{"compound": "ordered In₀.₄Al₀.₄Ga₀.₂As₀.₈Sb₀.₂", "space_group": "Imm2", "method": "B1WC", "remark": "doubtful: it includes the strain energy of another functional's geometry", "energy of mixing from In2Ga3As4Sb and In2Al3As4Sb in the Imm2 structure [meV/atom]": -5.28}